We ran r2SCAN meta-GGA on CaLaAgTe$_{3}$ in P2$_{1}$/m and found that its mean atomic volume is 31.9 Å^3/atom.
When RuCu$_{8}$ in I4/mmm is calculated with MACE-MPA-0 (machine-learned potential), the bulk elastic modulus is 145 GPa.
We ran r²SCAN+D3(BJ) on a free-standing 2D crystal of vanadium trifluoride oxide (VOF$_{3}$) in Cmc2$_{1}$ (layer number N = 1) and found that its E$_{f}$ is -2.78 eV per atom.
When TiFeH in Pmma is calculated with DFT-LDA, the DOS within ~0.4 eV of E$_{F}$ is 0.634 states/eV per atom.
We ran r2SCAN meta-GGA on SrRhAuGa2 in P4/nmm and found that its a-axis lattice constant is 4.392 Å, its lattice parameter c is 10.44 Å, its density is 8.687 g/cm3, its average nearest-neighbor distance ⟨d$_{NN}$⟩ is 2.701 Å and its minimum atomic pair distance r$_{min}$ is 2.474 Å.
When the Au$_{4}$ZnGe(010) surface in Fddd (6.7-Å-thick slab) is calculated with HSEsol, the electron work function is 4.89 eV.
When a neutral vacant aluminum site ($\mathrm{Va_{Al}}$) (site 1 of 2) in Ga$_{2}$AlP$_{3}$ in Cm (pure-element reservoirs, 36-atom supercell) is calculated with AM05 (remark: doubtful: it includes the strain energy of another functional's geometry), the E$_{f}$ is 4.85 eV.
We ran HSE06 hybrid DFT on a nickel dopant on a silicon site ($\mathrm{Ni_{Si}}$) in ScZr$_{4}$TiSi$_{4}$ in P4/m (substitution level 1/16) and found that its DOS within ~0.4 eV of E$_{F}$ is 0.638 states/eV per atom.
We ran PET-OMat-S (machine-learned potential) on a copper dopant on a chromium site ($\mathrm{Cu_{Cr}}$) in Cr$_{6}$AlP in Pm-3 (substitution level 1/24) and found that its substitution energy E$_{sub}$ is 1.56 eV.
We ran HISS on the BaPdAs(11-20) surface in P-6m2 (6.5-Å-thick slab) and found that its electron work function is 2.92 eV.
We ran r2SCAN meta-GGA on NbMnRu$_{2}$ in P4/mmm and found that its a-axis lattice constant is 4.304 Å and its lattice parameter c is 3.175 Å.
When a silicon dopant on a germanium site ($\mathrm{Si_{Ge}}$) in ZrCuGe in I4/mmm (substitution level 1/10) is calculated with r2SCAN meta-GGA, the DOS within ~0.4 eV of E$_{F}$ is 0.317 states/eV per atom.
We ran HSE12 on KLiTlSb in R3m and found that its calculated bandgap is 0.75 eV.
When the rock-salt thorium(IV) carbide(001) surface in Fm-3m (7.9-Å-thick slab) is calculated with rev-vdW-DF2, the DOS within ~0.2 eV of E$_{F}$ is 0.396 states/eV per atom.
We ran GGA-PBEsol on a neutral native tellurium interstitial ($\mathrm{Te_{i}}$) in trigonal tellurium (pure-element reservoirs, 27-atom supercell) (remark: doubtful) and found that its E$_{f}$ is 2.09 eV.
We ran GGA-PBEsol on the (10-11) surface of Au3Ag3Ga in P63/m (7.6 Å film) and found that its average nearest-neighbor distance ⟨d$_{NN}$⟩ is 2.686 Å, its film thickness (nucleus to nucleus) is 6.629 Å and its minimum atomic pair distance r$_{min}$ is 2.595 Å.
We ran GGA-PBEsol on a neutral nitrogen interstitial defect ($\mathrm{N_{i}}$) in MgZr$_{9}$In$_{2}$ in P4/mmm (pure-element reservoirs, 24-atom supercell) and found that its E$_{f}$ is -3.37 eV.
We ran HSE06 hybrid DFT on the HfZr$_{4}$C$_{4}$(101) surface in I4/m (11.8-Å-thick slab) (remark: doubtful: it includes the strain energy of another functional's geometry) and found that its surface energy is 2.51 J/m².
When the (110) surface of Ti2Ni2AlBi in I-42d (10.3 Å film) is calculated with HISS+SOC, the calculated bandgap is 0.45 eV.
When a ruthenium dopant on a gallium site ($\mathrm{Ru_{Ga}}$) in L21 Co$_{2}$MnGa (substitution level 1/8) is calculated with rVV10, the substitution energy E$_{sub}$ is 1.52 eV.
We ran r2SCAN meta-GGA on a chlorine dopant on a sulfur site ($\mathrm{Cl_{S}}$) (site 1 of 6) in LaYb$_{3}$S$_{6}$ in P2$_{1}$/m (substitution level 1/24) (remark: doubtful) and found that its DOS within ~0.4 eV of E$_{F}$ is 3.438 states/eV per atom.
We ran GGA-PBEsol on the NaLuPo$_{2}$(11-20) surface in R-3m (8.8-Å-thick slab) and found that its surface energy is 0.48 J/m².
We ran GGA-PBEsol on a nitrogen dopant on a carbon site ($\mathrm{N_{C}}$) (site 3 of 5) in Nb$_{2}$Si$_{3}$C$_{5}$ in P3m1 (substitution level 1/20) and found that its DOS within ~0.4 eV of E$_{F}$ is 0.342 states/eV per atom.
We ran HSE06 hybrid DFT on SnCdS$_{2}$ in P-3m1 and found that its calculated bandgap is 0.71 eV.
We ran HSE06 hybrid DFT on a neutral vacant selenium site ($\mathrm{Va_{Se}}$) in Y$_{6}$C$_{3}$Se$_{2}$ in C2/m (pure-element reservoirs, 33-atom supercell) (remark: doubtful: it includes the strain energy of another functional's geometry) and found that its E$_{f}$ is 4.44 eV.
We ran GGA-PBEsol on Au$_{2}$SnBi in P-6m2 and found that its mean atomic volume is 23.9 Å^3/atom.
When the InAl$_{2}$NP$_{2}$(100) surface in I-4m2 (7.5-Å-thick slab) is calculated with MACE-MPA-0+D3(BJ) (machine-learned potential), the surface energy is 0.93 J/m².
When Fr3KBr3Cl in Amm2 is calculated with PET-MAD-S 1.6+D3(BJ) (machine-learned potential) (remark: doubtful: it relaxed to a cell whose proportions differ from the given one's by over 8%), the E$_{f}$ is -2.06 eV per atom.
When CaZn in R-3m is calculated with r2SCAN meta-GGA, the mean atomic volume is 28.9 Å^3/atom.
We ran rev-vdW-DF2 on a free-standing 2D crystal of vanadium(IV) telluride (VTe$_{2}$) in R3m (layer number N = 1) and found that its IP is 5.24 eV.
When V$_{12}$Al$_{3}$Sn in Fm-3 is calculated with SevenNet-l3i5 (machine-learned potential), the mean atomic volume is 14.4 Å^3/atom.
When the (100) surface of Rh2ZnIn2 in P4/mbm (13.0 Å film) is calculated with vdW-DF3-opt1, the DOS within ~0.2 eV of E$_{F}$ is 0.486 states/eV per atom.